First-principles data

formula & case & functional & remark & (-1/-2) charge transition level above the VBM of amorphous Al2O3 [eV] \\
\hline
O interstitial near the amorphous Al2O3/amorphous SiO2 interface & a-Al2O3 side, 2.7 Å from interface 1, nearest neighbors 1 Al and 1 Si (q = 0), 3 Al (q = -2) & TASK & one site in one model; one charge is only metastable; includes a wider rearrangement of the stack; not converged with the cell's size; its depth differs with its charge; the same calculation in HSE06 missed its lab check & -0.35 \\